First-principles data

According to SCAN, the (110) surface of rock-salt PbSe (Fm-3m) (6.6 Å film) has a vacuum work function of 4.54 eV.
According to DFT (PBE), the YAg2 (100) surface (I4/mmm) (3.6 Å thick) has a vacuum work function of 3.39 eV.
At the r2SCAN meta-GGA level, Al2In2P2AsSb (Pm) shows a volume per atom of 25.7 Å³/atom.
At the DFT (PBEsol) level, a neutral tantalum monovacancy (v_Ta) in TaV4Mo (F-43m) (cell size N_atoms = 24) shows an electronic DOS in a window of about ±0.4 eV centered on the Fermi energy of 1.085 states/eV per atom.